r2SCAN+U gives the (011) surface of BaCuO2(O2) (P-1) a specific surface energy of 0.35 J m⁻².
r2SCAN meta-GGA predicts that the (110) surface of BaTa2O6 (Pbam) has a specific surface energy of 1.03 J m⁻².
r2SCAN+rVV10 gives the (110) surface of SnGe2O6 (P42/mnm) a specific surface energy of 1.38 J m⁻².
r2SCAN meta-GGA gives the (403̄) surface plane of WOI₂Br (C2/m, #12) a specific surface energy of 0.04 J m⁻².
DFT (PBEsol) gives the (001) surface of YCo2B2C (I4/mmm) (no spin) a specific surface energy of 2.23 J m⁻².
r2SCAN+rVV10 predicts that the (101̄) surface plane of Ba₂GeTe₂Se₂ (P2₁/m, #11) has a specific surface energy of 0.31 J m⁻².
r2SCAN meta-GGA predicts that the (100) surface plane of Hf₄CuSi₄ (hafnium copper silicide) (C2/m, #12) has a specific surface energy of 2.08 J m⁻².
r2SCAN meta-GGA predicts that the (213̄0) surface plane of Ta₂V₃Ge (tantalum vanadium germanide) (P6₃/mmc, #194) has a specific surface energy of 2.59 J m⁻².
r2SCAN meta-GGA predicts that the (11-20) surface of In6Sn (R-3) has a specific surface energy of 0.34 J m⁻².
r2SCAN+rVV10 gives the (310) surface plane of KPbPS₄ (Pnma, #62) a specific surface energy of 0.29 J m⁻².
r2SCAN meta-GGA gives the (110) surface plane of SrRh₂B₂ (strontium rhodium boride) (Fddd, #70) a specific surface energy of 1.40 J m⁻².
r2SCAN meta-GGA predicts that the (022̄1) surface plane of barium zinc oxide (P3₁21, #152) has a specific surface energy of 0.91 J m⁻².